r2SCAN+rVV10 run on amorphous Ge25Sb8Te17Se50 (remark: a learned potential made the glass) finished: density = 4.655 g/cm³, Young's modulus = 18.2 GPa, mean coordination = 2.62, mean bond length = 2.492 Å, formation energy = -0.142 eV/atom
r2SCAN+rVV10 run on amorphous 70.2HfO2·23.4SiO2·6.4Ta2O5 (remark: a learned potential made the glass) finished: density = 7.567 g/cm³, Young's modulus = 115 GPa, mean coordination of the cations = 5.71, mean bond length = 2.013 Å, formation energy = -3.44 eV/atom